Calculated properties

Crystal; Space group; System; Method; Remark; Theoretical largest Eg near the Fermi energy [eV]; Theoretical ε(lowest unoccupied) − ε(highest occupied) [eV]
trigonal AlN3ScY; P3m1, #156; neutral vacancy on the Al sublattice (V(Al)), supercell size: 24 atoms; revTPSS; doubtful: the moment doesn't fit the electron count, so bands are partly filled on this k-mesh; 0.602; 0.000